gaseous CHF2CF2CHF2 (name: 1,1,2,2,3,3-hexafluoropropane) was studied in G0W0@ωB97X-D3(BJ)//ωB97X-D3(BJ) (remark: not checked against measurements), where its IE of occupied level 15, numbered from the top with degenerate levels merged equals 38.6 eV, its IE of occupied level 16, numbered from the top with degenerate levels merged equals 40.1 eV and its IE of occupied level 17, numbered from the top with degenerate levels merged equals 40.7 eV. The point defect Li_{Ge} in cristobalite-like germanium diselenide in I-42d, no. 122 was studied in r²SCAN+rVV10 (remark: this charge state isn't settled), where its nearest-neighbor Li-Se distance (charge state +3) equals 2.59 Å, its Li displacement from the ideal lattice site, charge state +3 equals 2.54 Å, its nearest-neighbor Li-Se distance (charge state +2) equals 2.54 Å, its Li displacement from the ideal lattice site, charge state +2 equals 2.55 Å, its nearest-neighbor Li-Se distance (charge state +1) equals 2.59 Å and its Li displacement from the ideal lattice site, charge state +1 equals 2.15 Å. The reaction Mg-O + H2 → Mg-H + H-O of one molecule with one Mg-O bond in vitreous MgSiO3 (one Mg–O bond (2.01 Å, chosen for a low saddle-point energy), Mg under attack 4-fold coordinated by O, leaving O shared by 1 Si and 3 Mg at 88°, 91° and 122° to the bond) was studied in rev-vdW-DF2 on r²SCAN+rVV10 geometries (remark: not checked against measurements; a learned potential made the glass; the search is unsure in glasses with a metal; includes a lasting rearrangement of the glass), where its pre-reactive complex energy relative to the separated reactants (free molecule and empty glass) equals 0.48 eV. Within r²SCAN on r²SCAN+rVV10 geometries, an unsupported 8-cation-layer (101) slab cleaved from ferroelectric o-Hf0.5Zr0.5O2 (Pca21) (P_s along c, interleaved Hf and Zr atomic layers, each surface carrying 1 H2O and the positive one donating 1 H⁺ to the negative one, counts per 37 Å² cell) (remark: not checked against measurements; the bare film is only metastable) is found to have an E_ads(H2O) per cell vs. the bare slab (negative = favourable) of -4.930 eV. The recoil ejection of HfCl from the surface of amorphous HfO2 with 6.7 OH per nm², then modified (OH replaced by Cl: 5.0 per nm²) (kick along the outward normal to the group HfCl as a whole, which has 3 Hf-O and 2 Hf-Cl bonds to the surface and whose Hf lies 2.36 Å below the highest atom, 1.19 nm² cell at 0 K) was studied in r²SCAN molecular dynamics (remark: not checked against measurements; may be off, as the trajectory didn't conserve energy well; a learned potential made the glass), where its outward translational energy of desorbed HfClO(OH) (estimated, 13.25 eV recoil) equals 0.42 eV. an unsupported 6-cation-layer (111) slab cleaved from ferroelectric o-ZrO2 (Pca21) (polar axis ∥ c, 1×2 cell (92 Å²), per cell: 2 OH⁻ added on the (+) face, as many H⁺ on the (−) face, 2 mid-film Zr replaced by Al, 1 O vacancy) was studied in r²SCAN on r²SCAN+rVV10 geometries (remark: not checked against measurements; sensitive to the arrangement of H; its sign can depend on which middle layer the dopants took), where its vacuum-level offset of the doped film minus that of the undoped film (positively polarized surface relative to negatively polarized surface) equals 0.15 eV. The B_{Si}–V_{N} complex in β-silicon nitride (N site with Si coordination number 3 and average bond distance 1.73 Å, supercell moment 1 μB for charge +1, 0 μB for charge 0) was studied in r²SCAN (remark: one charge is never the lowest (negative U)), where its configuration coordinate displacement ΔQ for the +1/0 transition equals 2.75 amu^½ Å and its maximum atomic displacement between charge states +1 and 0 equals 0.34 Å. Within rev-vdW-DF2, the reaction Al(CH3)2Cl* → Al(CH3)Cl* + CH3* on Al-terminated γ-TiAl(110) precovered with 4.4 N(CH3)2 per nm² (1.37 nm² cell) (remark: this method missed its lab check on clean surfaces' barriers; it binds differently on the clean surface) is found to have a change in apparent activation energy relative to the clean surface, both measured from the gas phase of 1.80 eV. A C atom (in C4H12NO3Si; bonded to 3 H and C; one of 3 alike) of the adsorbed product of the step O-SiH2(NHtBu)* + O3 → O-SiH(NHtBu)(OOOH)* (earlier: SiH2(NHtBu)2 binds at O-H and loses NHtBu as tBuNH2) on α-cristobalite SiO2(101) with 4.9 Q³ silanols/nm² (coverage = 0.61/nm2) was studied in HSE06 ΔSCF on r²SCAN+rVV10 geometries (remark: not checked against measurements; the product may have lower forms), where its core-level C 1s binding-energy shift (relative to C bonded to 3 H and C in gaseous SiH2(NHtBu)2) equals 0.08 eV. the reaction Mo(N(CH3)2)3(NH3)* → Mo(N(CH3)2)3(NH2)* + H* on Mo/N-terminated β-Mo2N(001) was studied in r²SCAN+rVV10//rev-vdW-DF2 (remark: this method puts whole depositions too far uphill), where its surface reaction energy ΔE, each adsorbate in its own cell equals -0.90 eV. Within r²SCAN+rVV10, lithium-doped HfO2, monoclinic P21/c polymorph, 6.25% cation-site substitution, 4.69% of O sites vacant as compensation (zero external stress, random alloy modelled by one Hf30Li2O61 SQS) is found to have a one third of the trace of the static dielectric tensor at fixed strain of 16.3, a smallest principal component of the clamped static dielectric tensor of 14.2, a second-largest principal static permittivity at constant strain of 17.0 and a highest principal component of the static clamped-strain permittivity of 17.8. An O atom (of a hydroxyl; neighbours Ga at 1.88 Å (which has 4 O), Ga at 1.94 Å (5 O); H at 0.976 Å; 0.98 Å from the defect) at interstitial H (charge +1; as a hydroxyl; nearest metals Ga at 2.5 Å, Ga at 2.5 Å, Ga at 2.8 Å, Ga at 2.9 Å and Ga at 3.2 Å) in amorphous Ga2O3 (1 eV broadening, energy scale calibrated to ZnO's measured peak) was studied in r²SCAN with half a core hole (remark: not checked against measurements; a learned potential made the glass; includes a lasting rearrangement of the glass), where its absolute height of the 1st of 3 peaks in the oxygen K-edge absorption spectrum equals 0.84 Mb, its O K-edge absorption cross section at the 2nd of 3 peaks equals 1.53 Mb and its oxygen K-edge X-ray absorption cross section at peak 3 of 3 equals 0.68 Mb.